Calculated properties

- a-MgAl2O4, one Ne atom, site of lowest insertion energy in one supercell, nearest atom of the unperturbed glass 2.49 Å from its center, tightest contact Ne–Mg 2.50 Å: r²SCAN on r²SCAN+rVV10 geometries (remark: not checked against measurements; a learned potential made the glass) insertion energy (from the gas phase, negative when bound) 0.15 eV